{"formula": "clean (111) surface of iridium", "case": "band of the skeletal bend at Si bonded to three F and Ir (mixed with the Ir-Si stretch of Si bonded to three F and Ir; the higher in wavenumber of 2 such; one mode per cell) at the reacting site before the step F* + SiF3* → SiF4 (earlier: SiF4 dissociates at its bond to F), 1.0 nm² cell", "xc": "r2SCAN+rVV10", "remark": "not checked against measurements", "infrared intensity per cell for polarization perpendicular to the surface [km/mol]": 57}